Calculated properties

PET-OMat-S (machine-learned potential) run on Bi3Nb4Zr4Sb (Amm2) (remark: doubtful: the cell and its end members may not have kept one structure) finished: energy of mixing from ZrNbSb and ZrNbBi in the I4/mmm structure = 8.88 meV/atom